Relaxed structures from a DFT study of Co substituting for Cu at the coincidence interface of Al-terminated θ-CuAl2(001) with N-terminated WC-type TaN(0001)

They can include metastable forms and reference structures, such as a clean host or a free molecule. Learned potentials proposed many of the starting structures, and made any amorphous part.

A periodic cell (Al70CoCu34N60Ta45), relaxed in r2SCAN with the first 48 atoms held:
210
Lattice="6.0007 6.0007 0 -12.0015 6.0007 0 1.5852 -1.3009 23.6396" pbc="T T T"
Al -7.888 7.92 0.048
Al -6.101 5.564 0.121
Cu -2.649 1.955 0.207
Cu -4.348 3.861 0.344
Cu -5.014 10.534 0.313
Cu 1.982 3.506 0.373
Ta 2.414 3.296 19.545
Ta -8.792 6.501 19.523
Ta 0.441 1.294 19.583
Ta -2.379 2.1 19.61
Ta -5.167 2.895 19.628
Ta -8.007 3.704 19.608
Ta -0.363 4.107 19.622
Ta 4.445 5.267 19.611
Ta -6.003 5.741 19.588
Ta 1.62 6.073 19.624
Ta -3.972 7.672 19.572
Ta -6.811 8.509 19.629
Ta -4.737 10.483 19.587
Ta -3.17 4.881 19.679
Ta -1.151 6.881 19.659
N 3.539 2.09 20.931
N -4.884 4.519 20.934
N -5.588 7.357 20.91
N 1.65 0.088 20.95
N -1.157 0.886 21.026
N -3.944 1.644 20.988
N 0.851 2.896 20.973
N -1.916 3.66 20.967
N 5.71 4.121 21.015
N 2.834 4.846 21.013
N -7.643 5.353 20.952
N 0.045 5.705 20.963
N -2.757 6.54 20.968
N -3.585 9.213 20.992
N -0.752 8.518 21.182
Al 0.135 -0.305 21.998
Al -0.708 2.571 22.012
Al -6.489 4.3 21.966
Al 3.184 6.413 22.008
Al -2.411 8.03 22.04
Al -5.239 8.851 21.987
Al 2.431 3.262 22.124
Cu -4.394 6.072 22.137
Al -8.789 6.513 22.086
Al 0.871 7.958 22.419
Cu -2.256 4.601 22.759
Al 0.235 5.35 22.809
Cu -0.269 2.596 0.238
Cu 0.586 7.697 0.607
Cu 4.336 4.399 0.704
Cu -1.962 4.685 0.665
Cu -8.524 5.177 0.703
Cu -5.396 7.988 0.738
Al -10.377 6.831 1.028
Al 2.292 5.915 1.401
Al -3.272 8.942 1.647
Al -3.905 6.045 1.697
Al -1.08 0.714 1.8
Al -1.292 6.944 2.043
Al 0.159 4.26 2.142
Al -5.957 3.793 2.226
Al -3.1 2.743 2.326
Al -7.176 6.747 2.305
Al -8.912 8.755 2.42
Al -5.979 9.891 2.431
Cu 0.799 1.917 3.059
Cu -8.105 4.622 3.114
Cu -2.126 4.855 3.124
Cu 0.843 7.591 3.15
Cu 3.908 4.864 3.23
Cu -5.081 7.702 3.172
Al -9.25 6.723 4.261
Al -1.174 2.747 4.37
Al -4.257 3.816 4.449
Al 5.908 5.789 4.443
Al -3.094 6.817 4.398
Al 2.891 6.779 4.433
Al -4.149 9.801 4.391
Al -6.1 5.674 4.489
Al -0.106 5.711 4.548
Al -1.188 8.677 4.471
Al 1.798 3.848 4.595
Al -7.298 8.678 4.567
Cu -8.198 4.799 5.52
Cu -2.175 4.778 5.529
Cu -5.15 7.786 5.54
Cu 0.826 1.772 5.619
Cu 3.879 4.799 5.736
Cu 0.835 7.738 5.665
Al -3.103 2.782 6.592
Al -4.218 5.703 6.681
Al -10.201 5.817 6.704
Al -1.189 0.854 6.784
Al -0.161 3.726 6.8
Al -6.212 3.826 6.758
Al 1.834 5.625 6.848
Al -1.256 6.763 6.812
Al -7.228 6.864 6.751
Al -3.137 8.787 6.758
Al -6.135 9.782 6.755
Al 2.783 2.792 6.975
Cu -2.126 4.691 8.026
Cu -8.269 4.816 7.964
Cu -5.096 7.799 7.954
Al 0.925 7.752 8.219
Cu -4.388 4.032 8.664
Al 4.016 4.941 8.67
Al 0.571 1.62 8.819
Al -2.292 2.137 8.994
Al -8.829 6.913 9.041
Al -5.024 10.674 8.963
Al -6.159 5.777 9.073
Al -3.367 6.504 9.092
Cu -6.794 3.224 9.198
Cu -6.989 8.662 9.166
Co 2.383 3.211 9.345
Cu -0.176 3.977 9.302
Cu 1.806 5.856 9.334
Cu -0.917 6.58 9.322
Cu -3.29 8.979 9.294
Al 3.963 3.67 11.194
Al 1.286 4.429 11.24
Al -9.165 4.892 11.156
Al 5.994 5.742 11.209
Al 0.515 7.221 11.25
Al -2.241 7.987 11.209
Al -5.166 8.905 11.168
Al 2.023 1.751 11.262
Al -0.829 2.561 11.281
Al -6.302 4.094 11.338
Al -1.51 5.205 11.261
Al 3.156 6.557 11.276
Al -7.181 6.912 11.254
Al -4.381 6.022 11.367
N -1.181 0.897 12.294
N -7.591 5.28 12.306
N -10.375 6.098 12.293
N -2.745 6.475 12.349
N -5.559 7.317 12.293
N -8.356 8.078 12.35
N -0.742 8.464 12.341
N -3.564 9.292 12.328
N -6.38 10.098 12.276
N 0.826 2.875 12.376
N -1.913 3.711 12.4
N -4.823 4.536 12.414
N 2.853 4.882 12.363
N 0.054 5.667 12.385
N 2.007 7.633 12.399
Ta 0.421 1.289 13.8
Ta -2.391 2.108 13.771
Ta -5.152 2.887 13.781
Ta 2.438 3.285 13.812
Ta -0.36 4.087 13.829
Ta -3.168 4.873 13.784
Ta 4.43 5.294 13.793
Ta -5.982 5.7 13.81
Ta 1.635 6.079 13.825
Ta -8.777 6.485 13.787
Ta -1.161 6.882 13.823
Ta -3.963 7.699 13.793
Ta -6.765 8.5 13.786
Ta -1.976 9.685 13.792
Ta -4.773 10.495 13.771
N 1.622 0.088 15.221
N -1.18 0.896 15.234
N -3.975 1.695 15.242
N 3.633 2.091 15.225
N 0.827 2.885 15.245
N -1.978 3.694 15.245
N 5.631 4.095 15.224
N -4.775 4.495 15.237
N 2.837 4.892 15.245
N -7.58 5.287 15.232
N -2.772 6.488 15.245
N -5.57 7.303 15.233
N -0.768 8.494 15.244
N -3.573 9.294 15.226
N 0.025 5.697 15.267
Ta 0.423 1.288 16.687
Ta -2.373 2.092 16.702
Ta -5.172 2.892 16.71
Ta 2.43 3.292 16.686
Ta -7.966 3.684 16.696
Ta -0.375 4.092 16.714
Ta -3.172 4.89 16.717
Ta 4.433 5.293 16.696
Ta -5.97 5.691 16.695
Ta 1.63 6.095 16.714
Ta -8.773 6.487 16.671
Ta -1.169 6.891 16.722
Ta -3.967 7.685 16.692
Ta -6.769 8.494 16.69
Ta -4.771 10.488 16.683
N 1.616 0.093 18.1
N -1.176 0.891 18.123
N -3.977 1.7 18.145
N 3.625 2.1 18.097
N 0.821 2.889 18.112
N 5.63 4.094 18.126
N 2.837 4.898 18.124
N -7.579 5.293 18.11
N 0.025 5.7 18.15
N -5.588 7.308 18.111
N -0.772 8.499 18.148
N -3.57 9.29 18.114
N -1.982 3.696 18.152
N -4.777 4.497 18.151
N -2.765 6.478 18.151

A periodic cell (Al70CoCu34N60Ta45), relaxed in r2SCAN with the first 48 atoms held:
210
Lattice="6.0007 6.0007 0 -12.0015 6.0007 0 1.5852 -1.3009 23.6396" pbc="T T T"
Al -7.888 7.92 0.048
Al -6.101 5.564 0.121
Cu -2.649 1.955 0.207
Cu -4.348 3.861 0.344
Cu -5.014 10.534 0.313
Cu 1.982 3.506 0.373
Ta 2.414 3.296 19.545
Ta -8.792 6.501 19.523
Ta 0.441 1.294 19.583
Ta -2.379 2.1 19.61
Ta -5.167 2.895 19.628
Ta -8.007 3.704 19.608
Ta -0.363 4.107 19.622
Ta 4.445 5.267 19.611
Ta -6.003 5.741 19.588
Ta 1.62 6.073 19.624
Ta -3.972 7.672 19.572
Ta -6.811 8.509 19.629
Ta -4.737 10.483 19.587
Ta -3.17 4.881 19.679
Ta -1.151 6.881 19.659
N 3.539 2.09 20.931
N -4.884 4.519 20.934
N -5.588 7.357 20.91
N 1.65 0.088 20.95
N -1.157 0.886 21.026
N -3.944 1.644 20.988
N 0.851 2.896 20.973
N -1.916 3.66 20.967
N 5.71 4.121 21.015
N 2.834 4.846 21.013
N -7.643 5.353 20.952
N 0.045 5.705 20.963
N -2.757 6.54 20.968
N -3.585 9.213 20.992
N -0.752 8.518 21.182
Al 0.135 -0.305 21.998
Al -0.708 2.571 22.012
Al -6.489 4.3 21.966
Al 3.184 6.413 22.008
Al -2.411 8.03 22.04
Al -5.239 8.851 21.987
Al 2.431 3.262 22.124
Cu -4.394 6.072 22.137
Al -8.789 6.513 22.086
Al 0.871 7.958 22.419
Cu -2.256 4.601 22.759
Al 0.235 5.35 22.809
Cu -0.267 2.601 0.238
Cu 0.585 7.693 0.612
Cu 4.333 4.393 0.699
Cu -1.966 4.688 0.661
Cu -8.521 5.159 0.702
Cu -5.395 7.981 0.74
Al -10.361 6.828 1.013
Al 2.297 5.915 1.39
Al -3.912 6.039 1.702
Al -3.276 8.93 1.657
Al -1.064 0.696 1.765
Al -1.299 6.934 2.048
Al 0.153 4.284 2.132
Al -5.964 3.772 2.224
Al -3.114 2.719 2.329
Al -7.18 6.733 2.301
Al -8.901 8.753 2.416
Al -5.985 9.879 2.424
Cu 0.8 1.933 3.019
Cu -8.107 4.607 3.117
Cu -2.14 4.84 3.119
Cu 3.903 4.868 3.22
Cu 0.838 7.564 3.161
Cu -5.091 7.694 3.179
Al -9.246 6.709 4.241
Al -1.181 2.739 4.345
Al 5.916 5.782 4.409
Al -3.103 6.802 4.403
Al -4.151 9.783 4.389
Al -4.27 3.792 4.45
Al -6.107 5.658 4.489
Al 2.872 6.763 4.469
Al -1.193 8.66 4.479
Al 1.793 3.876 4.575
Al -0.124 5.699 4.562
Al -7.289 8.666 4.561
Cu -8.209 4.785 5.526
Cu -2.189 4.758 5.527
Cu -5.154 7.776 5.55
Cu 0.837 1.772 5.559
Cu 3.884 4.792 5.718
Cu 0.822 7.709 5.687
Al -3.121 2.767 6.595
Al -1.177 0.877 6.715
Al -4.237 5.681 6.678
Al -10.219 5.827 6.696
Al -0.166 3.7 6.774
Al -6.226 3.791 6.771
Al -1.27 6.723 6.826
Al -7.226 6.837 6.76
Al -3.135 8.758 6.766
Al -6.159 9.778 6.772
Al 2.812 2.74 6.869
Al 1.888 5.58 6.975
Cu -2.155 4.617 8.03
Cu -8.29 4.799 7.965
Cu -5.11 7.785 7.961
Al 0.903 7.694 8.26
Cu -4.431 4.013 8.651
Al 4.101 5.085 8.719
Al 0.425 1.532 8.903
Al -2.456 1.954 8.996
Al -8.874 6.899 9.022
Al -5.011 10.663 8.96
Al -6.176 5.758 9.069
Al -3.355 6.475 9.082
Cu -6.995 8.71 9.176
Cu -0.828 9.199 9.201
Cu 2.338 3.294 9.273
Cu -0.138 4.029 9.265
Cu -0.912 6.507 9.322
Cu -3.318 8.958 9.306
Co 1.986 5.982 9.395
Al 0.016 -0.25 11.221
Al -0.818 2.569 11.25
Al 4.001 3.682 11.224
Al 1.268 4.532 11.232
Al -9.162 4.873 11.163
Al -7.184 6.916 11.236
Al 0.582 7.207 11.192
Al -2.207 7.966 11.192
Al -5.158 8.91 11.179
Al 2.005 1.724 11.276
Al -6.298 4.088 11.332
Al -1.517 5.214 11.277
Al 3.139 6.541 11.325
Al -4.385 6.026 11.359
N -1.183 0.897 12.284
N 0.839 2.89 12.347
N -7.593 5.285 12.297
N -10.372 6.091 12.307
N -2.746 6.479 12.348
N -5.562 7.321 12.285
N -8.365 8.085 12.333
N -0.738 8.466 12.34
N -3.568 9.298 12.339
N -6.37 10.105 12.289
N -1.909 3.708 12.389
N -4.823 4.54 12.411
N 2.86 4.862 12.38
N 0.053 5.681 12.395
N 2.008 7.642 12.432
Ta 0.42 1.294 13.796
Ta -2.387 2.112 13.773
Ta -5.152 2.889 13.781
Ta 2.437 3.286 13.812
Ta -0.358 4.089 13.823
Ta -3.167 4.875 13.781
Ta 4.433 5.295 13.8
Ta -5.983 5.703 13.806
Ta 1.635 6.081 13.837
Ta -8.777 6.487 13.787
Ta -1.159 6.887 13.82
Ta -3.963 7.701 13.79
Ta -6.765 8.5 13.786
Ta -1.975 9.688 13.79
Ta -4.771 10.497 13.78
N 1.623 0.091 15.222
N -1.179 0.898 15.235
N -3.973 1.698 15.247
N 3.633 2.092 15.225
N 0.827 2.887 15.242
N -1.976 3.697 15.243
N 5.631 4.096 15.227
N -4.774 4.498 15.236
N 2.839 4.892 15.249
N -7.58 5.289 15.23
N -2.772 6.49 15.243
N -5.57 7.304 15.231
N -0.768 8.496 15.243
N -3.572 9.295 15.227
N 0.024 5.699 15.268
Ta 0.424 1.29 16.686
Ta -2.373 2.094 16.703
Ta -5.172 2.894 16.71
Ta 2.43 3.293 16.687
Ta -7.966 3.686 16.695
Ta -0.375 4.093 16.713
Ta -3.172 4.892 16.715
Ta 4.434 5.294 16.699
Ta -5.97 5.692 16.694
Ta 1.63 6.096 16.717
Ta -8.772 6.489 16.671
Ta -1.169 6.893 16.721
Ta -3.967 7.686 16.692
Ta -6.768 8.494 16.69
Ta -4.77 10.488 16.685
N 1.616 0.094 18.1
N -1.175 0.892 18.123
N -3.977 1.701 18.146
N 3.625 2.1 18.098
N 0.821 2.89 18.112
N 5.63 4.094 18.127
N 2.837 4.899 18.125
N -7.579 5.294 18.11
N -5.588 7.308 18.111
N -0.772 8.499 18.148
N -3.57 9.29 18.115
N -1.982 3.698 18.151
N -4.776 4.498 18.15
N 0.025 5.701 18.15
N -2.765 6.478 18.151

A periodic cell (Al70CoCu34N60Ta45), relaxed in r2SCAN with the first 48 atoms held:
210
Lattice="6.0007 6.0007 0 -12.0015 6.0007 0 1.5852 -1.3009 23.6396" pbc="T T T"
Al -7.888 7.92 0.048
Al -6.101 5.564 0.121
Cu -2.649 1.955 0.207
Cu -4.348 3.861 0.344
Cu -5.014 10.534 0.313
Cu 1.982 3.506 0.373
Ta 2.414 3.296 19.545
Ta -8.792 6.501 19.523
Ta 0.441 1.294 19.583
Ta -2.379 2.1 19.61
Ta -5.167 2.895 19.628
Ta -8.007 3.704 19.608
Ta -0.363 4.107 19.622
Ta 4.445 5.267 19.611
Ta -6.003 5.741 19.588
Ta 1.62 6.073 19.624
Ta -3.972 7.672 19.572
Ta -6.811 8.509 19.629
Ta -4.737 10.483 19.587
Ta -3.17 4.881 19.679
Ta -1.151 6.881 19.659
N 3.539 2.09 20.931
N -4.884 4.519 20.934
N -5.588 7.357 20.91
N 1.65 0.088 20.95
N -1.157 0.886 21.026
N -3.944 1.644 20.988
N 0.851 2.896 20.973
N -1.916 3.66 20.967
N 5.71 4.121 21.015
N 2.834 4.846 21.013
N -7.643 5.353 20.952
N 0.045 5.705 20.963
N -2.757 6.54 20.968
N -3.585 9.213 20.992
N -0.752 8.518 21.182
Al 0.135 -0.305 21.998
Al -0.708 2.571 22.012
Al -6.489 4.3 21.966
Al 3.184 6.413 22.008
Al -2.411 8.03 22.04
Al -5.239 8.851 21.987
Al 2.431 3.262 22.124
Cu -4.394 6.072 22.137
Al -8.789 6.513 22.086
Al 0.871 7.958 22.419
Cu -2.256 4.601 22.759
Al 0.235 5.35 22.809
Cu -0.269 2.609 0.248
Cu 0.575 7.701 0.607
Cu 4.342 4.39 0.697
Cu -1.977 4.697 0.668
Cu -8.519 5.163 0.711
Cu -5.398 7.99 0.747
Al -10.362 6.831 1.022
Al 2.297 5.928 1.385
Al -3.928 6.047 1.717
Al -3.284 8.944 1.683
Al -1.064 0.707 1.764
Al -1.311 6.963 2.049
Al 0.146 4.306 2.127
Al -5.982 3.807 2.23
Al -3.109 2.753 2.325
Al -7.176 6.742 2.305
Al -8.898 8.757 2.416
Al -5.965 9.91 2.436
Cu 0.796 1.952 3.028
Cu -8.127 4.638 3.141
Cu -2.142 4.873 3.13
Cu 3.904 4.885 3.189
Cu 0.825 7.612 3.15
Cu -5.101 7.717 3.198
Al -9.256 6.742 4.264
Al -1.185 2.771 4.357
Al -4.272 3.839 4.448
Al 5.901 5.813 4.421
Al -3.116 6.836 4.419
Al 2.876 6.8 4.406
Al -4.159 9.801 4.439
Al -6.117 5.697 4.508
Al -1.212 8.696 4.493
Al 1.773 3.887 4.557
Al -0.124 5.737 4.556
Al -7.283 8.684 4.552
Cu -8.215 4.816 5.55
Cu -2.186 4.796 5.533
Cu 0.81 1.801 5.588
Cu -5.158 7.805 5.582
Cu 3.859 4.82 5.666
Cu 0.824 7.759 5.67
Al -3.122 2.81 6.596
Al -1.224 0.884 6.742
Al -4.236 5.724 6.704
Al -10.227 5.855 6.709
Al -0.171 3.734 6.806
Al -6.225 3.848 6.767
Al 1.875 5.644 6.849
Al -1.273 6.799 6.814
Al -7.232 6.875 6.786
Al -6.2 9.832 6.764
Al 2.802 2.792 6.875
Al -3.186 8.83 6.902
Cu -2.149 4.735 8.023
Cu -8.289 4.833 8.002
Cu -5.157 7.848 8.01
Al 0.923 7.77 8.217
Cu -4.4 4.053 8.697
Al 0.475 1.477 8.898
Al 4.197 5.192 8.862
Al -4.938 10.582 8.924
Al -2.318 2.21 9.005
Al -8.861 6.924 9.021
Al -6.167 5.769 9.068
Al -3.35 6.617 9.077
Cu -7.085 8.758 9.107
Cu -0.833 9.211 9.182
Cu 2.34 3.321 9.277
Cu -0.227 3.944 9.31
Cu 1.79 5.859 9.328
Cu -0.904 6.577 9.319
Co -3.327 8.997 9.403
Al -9.132 4.806 11.138
Al -5.082 8.861 11.142
Al 4.016 3.689 11.229
Al 5.989 5.737 11.201
Al -7.191 6.913 11.237
Al -2.258 8.006 11.204
Al 2.009 1.697 11.274
Al -0.827 2.553 11.287
Al -6.302 4.092 11.325
Al 1.24 4.47 11.272
Al -1.527 5.207 11.258
Al -4.379 6.015 11.348
Al 3.167 6.551 11.264
Al 0.513 7.23 11.251
N -1.18 0.896 12.303
N 2.853 4.871 12.35
N -7.592 5.277 12.294
N -10.371 6.071 12.288
N -2.747 6.472 12.341
N -5.561 7.313 12.277
N -8.365 8.083 12.328
N -0.741 8.464 12.332
N -6.354 10.088 12.268
N 0.839 2.872 12.359
N -1.911 3.709 12.402
N -4.824 4.535 12.408
N 0.05 5.668 12.387
N 2.012 7.627 12.395
N -3.566 9.29 12.408
Ta 0.423 1.285 13.797
Ta -2.389 2.106 13.771
Ta -5.15 2.886 13.778
Ta 2.439 3.282 13.808
Ta -0.36 4.085 13.83
Ta -3.168 4.87 13.782
Ta 4.433 5.292 13.792
Ta -5.982 5.699 13.802
Ta 1.637 6.077 13.826
Ta -8.777 6.481 13.781
Ta -1.161 6.881 13.819
Ta -3.963 7.693 13.799
Ta -6.763 8.496 13.779
Ta -1.972 9.683 13.8
Ta -4.77 10.488 13.777
N 1.624 0.086 15.221
N -1.179 0.894 15.232
N -3.973 1.693 15.241
N 3.634 2.089 15.22
N 0.829 2.883 15.242
N -1.977 3.692 15.244
N 5.631 4.092 15.223
N -4.774 4.493 15.234
N 2.838 4.889 15.242
N -7.579 5.286 15.231
N -2.771 6.484 15.246
N -5.571 7.299 15.232
N -0.766 8.49 15.244
N -3.571 9.291 15.234
N 0.025 5.696 15.266
Ta 0.424 1.287 16.686
Ta -2.373 2.091 16.701
Ta -5.171 2.891 16.709
Ta 2.431 3.29 16.685
Ta -7.965 3.683 16.698
Ta -0.374 4.091 16.714
Ta -3.172 4.888 16.716
Ta 4.434 5.291 16.695
Ta -5.97 5.69 16.693
Ta 1.631 6.093 16.713
Ta -8.772 6.486 16.669
Ta -1.168 6.89 16.721
Ta -3.967 7.683 16.694
Ta -6.769 8.492 16.688
Ta -4.77 10.486 16.684
N 1.616 0.092 18.099
N -1.175 0.89 18.122
N -3.977 1.699 18.145
N 3.625 2.099 18.096
N 0.822 2.888 18.111
N 5.629 4.093 18.126
N 2.837 4.897 18.124
N -7.579 5.293 18.11
N 0.026 5.699 18.149
N -5.589 7.307 18.111
N -0.771 8.497 18.148
N -3.57 9.289 18.116
N -1.981 3.696 18.151
N -4.777 4.496 18.15
N -2.764 6.476 18.152

A periodic cell (Al70CoCu34N60Ta45), relaxed in r2SCAN with the first 48 atoms held:
210
Lattice="6.0007 6.0007 0 -12.0015 6.0007 0 1.5852 -1.3009 23.6396" pbc="T T T"
Al -7.888 7.92 0.048
Al -6.101 5.564 0.121
Cu -2.649 1.955 0.207
Cu -4.348 3.861 0.344
Cu -5.014 10.534 0.313
Cu 1.982 3.506 0.373
Ta 2.414 3.296 19.545
Ta -8.792 6.501 19.523
Ta 0.441 1.294 19.583
Ta -2.379 2.1 19.61
Ta -5.167 2.895 19.628
Ta -8.007 3.704 19.608
Ta -0.363 4.107 19.622
Ta 4.445 5.267 19.611
Ta -6.003 5.741 19.588
Ta 1.62 6.073 19.624
Ta -3.972 7.672 19.572
Ta -6.811 8.509 19.629
Ta -4.737 10.483 19.587
Ta -3.17 4.881 19.679
Ta -1.151 6.881 19.659
N 3.539 2.09 20.931
N -4.884 4.519 20.934
N -5.588 7.357 20.91
N 1.65 0.088 20.95
N -1.157 0.886 21.026
N -3.944 1.644 20.988
N 0.851 2.896 20.973
N -1.916 3.66 20.967
N 5.71 4.121 21.015
N 2.834 4.846 21.013
N -7.643 5.353 20.952
N 0.045 5.705 20.963
N -2.757 6.54 20.968
N -3.585 9.213 20.992
N -0.752 8.518 21.182
Al 0.135 -0.305 21.998
Al -0.708 2.571 22.012
Al -6.489 4.3 21.966
Al 3.184 6.413 22.008
Al -2.411 8.03 22.04
Al -5.239 8.851 21.987
Al 2.431 3.262 22.124
Cu -4.394 6.072 22.137
Al -8.789 6.513 22.086
Al 0.871 7.958 22.419
Cu -2.256 4.601 22.759
Al 0.235 5.35 22.809
Cu -0.267 2.601 0.241
Cu 0.577 7.698 0.606
Cu 4.338 4.391 0.698
Cu -1.966 4.687 0.667
Cu -8.519 5.162 0.706
Cu -5.39 7.98 0.742
Al -10.364 6.828 1.019
Al 2.294 5.92 1.393
Al -3.914 6.038 1.709
Al -3.274 8.936 1.668
Al -1.068 0.708 1.776
Al 0.154 4.277 2.141
Al -1.3 6.943 2.051
Al -5.964 3.791 2.228
Al -3.099 2.739 2.325
Al -7.17 6.736 2.306
Al -8.898 8.746 2.416
Al -5.975 9.882 2.425
Cu 0.807 1.926 3.039
Cu -8.109 4.62 3.128
Cu -2.133 4.854 3.129
Cu 0.838 7.586 3.145
Cu 3.913 4.866 3.198
Cu -5.084 7.7 3.19
Al -9.244 6.726 4.267
Al -1.172 2.743 4.361
Al -4.256 3.804 4.449
Al 5.915 5.79 4.42
Al -3.092 6.811 4.416
Al 2.889 6.775 4.408
Al -4.154 9.799 4.401
Al -6.095 5.669 4.503
Al -1.19 8.667 4.482
Al 1.79 3.862 4.566
Al -0.116 5.713 4.56
Al -7.274 8.665 4.561
Cu -8.199 4.799 5.533
Cu -2.174 4.764 5.533
Cu 0.83 1.768 5.599
Cu -5.144 7.788 5.567
Cu 3.887 4.789 5.679
Cu 0.831 7.726 5.665
Al -3.114 2.753 6.589
Al -4.22 5.698 6.689
Al -10.214 5.823 6.718
Al -1.196 0.849 6.757
Al -0.134 3.712 6.797
Al -6.21 3.818 6.759
Al 1.899 5.636 6.843
Al -7.193 6.847 6.788
Al -3.138 8.782 6.757
Al -6.182 9.786 6.799
Al 2.825 2.762 6.882
Al -1.235 6.72 6.885
Cu -2.107 4.646 8.002
Cu -8.273 4.808 7.975
Cu -5.079 7.801 8.003
Al 0.863 7.704 8.237
Cu -4.363 3.977 8.626
Al 0.48 1.531 8.904
Al 4.179 5.176 8.871
Al -2.344 2.163 9.004
Al -8.845 6.897 9.029
Al -4.917 10.573 8.962
Al -6.107 5.725 9.087
Al -3.297 6.441 9.094
Cu -6.762 3.23 9.204
Cu -7.007 8.734 9.154
Cu 2.384 3.29 9.289
Cu -0.193 3.985 9.306
Cu 1.776 5.818 9.322
Cu -3.199 8.904 9.288
Co -0.93 6.593 9.361
Al -2.113 7.867 11.126
Al 4.017 3.691 11.239
Al -9.172 4.857 11.181
Al -1.501 5.223 11.234
Al 5.991 5.737 11.189
Al -7.181 6.918 11.234
Al 0.498 7.2 11.22
Al -5.132 8.902 11.179
Al 2.007 1.705 11.279
Al -0.829 2.548 11.281
Al 1.247 4.464 11.279
Al 3.17 6.545 11.269
Al -6.309 4.099 11.35
Al -4.382 6.032 11.368
N -1.18 0.897 12.305
N -7.597 5.288 12.299
N -10.381 6.09 12.309
N -5.565 7.323 12.288
N -8.365 8.085 12.333
N -6.37 10.103 12.297
N 0.838 2.873 12.361
N -1.907 3.717 12.386
N -4.825 4.542 12.413
N 2.853 4.871 12.355
N 0.059 5.66 12.406
N -2.754 6.484 12.363
N 2.002 7.624 12.38
N -0.748 8.476 12.355
N -3.59 9.316 12.358
Ta 0.419 1.291 13.801
Ta -2.393 2.111 13.764
Ta -5.152 2.888 13.775
Ta 2.438 3.285 13.813
Ta -0.362 4.087 13.829
Ta -3.168 4.875 13.778
Ta 4.429 5.298 13.798
Ta -5.984 5.704 13.808
Ta 1.635 6.081 13.826
Ta -8.778 6.488 13.788
Ta -1.163 6.886 13.822
Ta -3.964 7.705 13.789
Ta -6.767 8.501 13.788
Ta -1.981 9.687 13.789
Ta -4.778 10.5 13.784
N 1.622 0.092 15.227
N -1.183 0.899 15.235
N -3.975 1.697 15.239
N 3.632 2.093 15.227
N 0.826 2.887 15.246
N -1.979 3.696 15.242
N 5.627 4.097 15.23
N -4.776 4.497 15.234
N 2.836 4.893 15.247
N -7.582 5.289 15.232
N -2.774 6.49 15.245
N -5.571 7.305 15.233
N -0.769 8.496 15.242
N -3.575 9.297 15.23
N 0.024 5.698 15.268
Ta 0.422 1.29 16.688
Ta -2.375 2.094 16.7
Ta -5.173 2.894 16.707
Ta 2.429 3.293 16.687
Ta -7.967 3.685 16.695
Ta -0.376 4.093 16.714
Ta -3.173 4.891 16.715
Ta 4.431 5.294 16.698
Ta -5.971 5.692 16.694
Ta 1.629 6.096 16.714
Ta -8.773 6.489 16.672
Ta -1.17 6.893 16.721
Ta -3.968 7.686 16.692
Ta -6.77 8.494 16.691
Ta -4.772 10.489 16.686
N 1.615 0.094 18.101
N -1.177 0.892 18.123
N -3.978 1.701 18.145
N 3.624 2.1 18.098
N 0.82 2.89 18.113
N 5.628 4.094 18.128
N 2.836 4.899 18.125
N -7.579 5.293 18.111
N -5.589 7.308 18.112
N -0.772 8.499 18.148
N -3.57 9.29 18.116
N -1.983 3.697 18.151
N -4.777 4.497 18.15
N 0.024 5.701 18.15
N -2.765 6.478 18.151
